1. Sr2Mg2HfScPd4 [C222]: HISS+SOC volume 23.2 Å³/atom
2. ZrAuAl [P-6m2]: GAM (remark: without LO-TO splitting) highest optical phonon frequency at Γ 332 cm^-1
3. Al4PAs3 [Amm2]: GFN1-xTB (tight binding) (remark: without LO-TO splitting) highest optical phonon frequency at Γ 393 cm^-1
4. TiTaMnIr [F-43m]: PBEsol bulk modulus 249 GPa
5. ScHfNbO6 [P-31c]: PBEsol total (electronic + ionic) dielectric constant 46.0
6. Cu8SnSi [P4/m]: optPBE-vdW max. Γ phonon freq. (computed cell) 256.3 cm^-1, energy relative to the composition-weighted average of Cu4Si and Cu4Sn in their I4/m forms 4.344 meV per atom
7. SnPb3S2Se2 [Cm]: HSE06 (remark: doubtful: the cells may differ in a second way, such as a distortion that only some of them made, so their differences needn't come from the stated change) calculated energy band gap 0.73 eV
8. BaAuAs [P-6m2]: PET-OMat-S (machine-learned potential) formation enthalpy -0.91 eV atom⁻¹